{"compound": "gallium phosphide", "system": "Cu on the Ga site, net spin moment: 2 μB for charge 0, 1 μB for charge -1", "method": "DD-r2SCAN", "remark": "such values missed their lab check", "Franck–Condon energy E_FC in final charge state 0, from the ground-state geometry of initial charge state -1 [eV]": 0.10, "electron–phonon coupling strength (Huang–Rhys factor) in charge state 0, from the geometry of charge state -1": 4.8, "1D effective phonon energy ħΩ, charge 0, 0/-1 CCD [meV]": 17, "Franck–Condon energy E_FC in final charge state -1, from the ground-state geometry of initial charge state 0 [eV]": 0.11, "electron–phonon coupling strength (Huang–Rhys factor) in charge state -1, from the geometry of charge state 0": 5.2, "1D effective phonon energy ħΩ, charge -1, 0/-1 CCD [meV]": 18}
{"compound": "a-Si₂N₂O (1.7 NH₂ nm⁻², 3.4 OH nm⁻², 3.4 NH nm⁻²)", "system": "etch step (*NH)2(*O)Si(OH) + HCl(g) → (*NH)2SiCl(OH) + *OH (HCl breaking the Si-O back bond), Si site with initial bond lengths Si-O 1.62, 1.66 Å and Si-N 1.70, 1.73 Å, breaking the 1.66 Å bond, 1.18 nm² cell", "method": "RPBE//r2SCAN+rVV10", "remark": "not checked against measurements; one patch of a glass that a learned potential made; one site of one small amorphous model; the surface is metastable, as it has a lower form", "ΔE_rxn (separated reactants → product, best site found) [eV]": 0.00}